Simulation summary

Compound & Symmetry & Method & Remark & Result \\
\hline
tetragonal FeRh3Pt2 & P4/mmm, #123 & DFT-r2SCAN & - & local magnetic moment on Pt 0.22 μB \\
rhombohedral Ta2PtAl3 & R-3m, #166 & DFT-r2SCAN & - & size of the Al NMR quadrupolar coupling CQ 3.46 MHz; highest NQR transition frequency for Al 1.04 MHz \\
orthorhombic Tl5MnCl8 & Cmmm, #65 & r²SCAN+U+rVV10 & - & mean energy of the filled chlorine 3p states measured from the valence band edge -2.44 eV \\
Ga6Al5 & C2/m & DFT-r2SCAN & - & cell volume per atom 17.5 Å^3/atom \\
rhombohedral SrAgF6 & R-3m, #166 & DFT-r2SCAN & - & absorption cross section per unit volume of a small sphere in water from 400 to 700 nm 11 μm²/μm³; absorption cross section per unit volume of a small sphere in water from 700 to 1350 nm 6.3 μm²/μm³ \\
tetragonal Sc4Cu3Ga16 & P4/mmm, #123 & DFT-r2SCAN & - & shortest Cu–Ga distance 2.42 Å; shortest Ga–Ga distance 2.60 Å; shortest Sc–Ga distance 2.90 Å \\
monoclinic ZnSnP4O12 & C2/c, #15 & DFT-r2SCAN & - & energy spacing of the two uppermost valence bands 0.90 eV \\
orthorhombic Fe3Co & Cmmm, #65 & DFT-r2SCAN & - & E_form -0.08 eV per atom \\
orthorhombic Na2HgF6 & Pnnm, #58 & DFT-r2SCAN & - & avg. Bader charge (Na) 0.91 e; avg. Bader charge (Hg) 1.81 e; avg. Bader charge (F) -0.61 e \\
trigonal FrV2SbO8 & P-3, #147 & DFT-r2SCAN & - & number of 3d electrons per vanadium atom in filled states 2.9; mean energy of the filled vanadium 3d states measured from the valence band edge -2.77 eV; number of 5s electrons per antimony atom in filled states 0.6; mean energy of the filled antimony 5s states measured from the valence band edge -7.83 eV; number of 5p electrons per antimony atom in filled states 1.0; mean energy of the filled antimony 5p states measured from the valence band edge -4.81 eV \\
triclinic V2O3 & P1, #1 & r²SCAN+U shifted to the HSE06 gap & - & refractive index at 589 nm in a direction 28° from the b axis 2.40; index of refraction at 17° to the a-axis for a wavelength of 589 nm 2.41; principal refractive index at 589 nm (axis inclined 19° to c) 2.49 \\
BaCaFeF7 & P21/c & r²SCAN+U & - & distance to the convex hull 27 meV atom⁻¹; ρ 4.26 g/cm3 \\
orthorhombic Ag2UW2O10 & Pnma, #62 & DFT-r2SCAN & - & average electron effective mass 13.00 m_0 \\
hexagonal CaRh3SnSi & P-6m2, #187 & DFT-r2SCAN & metallic, and in good metals electrons carry most of the heat & Pugh's ratio B/G 2.25; speed of sound (longitudinal) 5.41 km s⁻¹; shear wave velocity 2.86 km s⁻¹; Debye sound velocity vD 3.19 km s⁻¹; Debye temperature 362 K; κ_min 0.90 W/(m K) \\
orthorhombic CeCm3N4 & Cmmm, #65 & DFT-HSE06 & - & computed E_gap 0.00 eV \\
orthorhombic AuSb3 & Cmmm, #65 & r²SCAN+rVV10 & - & spectral reflectance R(λ) at 450 nm 88 %; spectral reflectance R(λ) at 550 nm 89 %; spectral reflectance R(λ) at 633 nm 89 %; spectral reflectance R(λ) at 650 nm 89 % \\
Rh2InSn2 & Pmmn & DFT-r2SCAN & - & ε2 at 0.5 eV excluding the intraband (Drude) term 43; ε2 at 0.75 eV excluding the intraband (Drude) term 34; ε2 at 1 eV excluding the intraband (Drude) term 29; ε2 at 1.25 eV excluding the intraband (Drude) term 27; ε2 at 1.5 eV excluding the intraband (Drude) term 25; ε2 at 2 eV excluding the intraband (Drude) term 16 \\
tetragonal MnInWO6 & P42nm, #102 & DFT-HSE06 & - & computed E_gap 2.34 eV \\
trigonal SrGaNpO6 & P-31c, #163 & DFT-r2SCAN & - & EFG tensor eigenvalue Vzz for Sr -4.09 ×10²¹ V/m²; ηQ(Sr) 0.00; size of the Sr NMR quadrupolar coupling CQ 30.1 MHz; highest NQR transition frequency for Sr 5.02 MHz; EFG tensor eigenvalue Vzz for Ga 0.103 ×10²¹ V/m²; ηQ(Ga) 0.00 \\
orthorhombic BaCdV2O7 & Pnma, #62 & r²SCAN shifted to the HSE06 gap & - & lowest photon energy with direct absorption coefficient α_dir ≥ 1 μm⁻¹ 4.74 eV; computed offset of the absorption onset above the band gap 0.02 eV; lowest photon energy with direct absorption coefficient α_dir ≥ 10 μm⁻¹ 5.05 eV; direct-transition absorption coefficient α(589 nm) 0.00 per μm; ideal solar cell efficiency for a 0.5 μm thick absorber with direct absorption only 0.0 % \\
orthorhombic V2Rh5Ge & Pbam, #55 & DFT-r2SCAN & - & avg. Bader charge (V) 1.27 e; avg. Bader charge (Rh) -0.57 e; avg. Bader charge (Ge) 0.34 e \\
tetragonal Ni5SnS & P4/mmm, #123 & DFT-r2SCAN & - & ε1 at 633 nm -5.7; imaginary part of the relative permittivity at 633 nm 19 \\
triclinic Hf2Mn17 & P1, #1 & DFT-r2SCAN & - & E_form 0.05 eV per atom \\
hexagonal Mn3Cu4Ge2 & P-62m, #189 & DFT-r2SCAN & - & computed E_gap 0.00 eV \\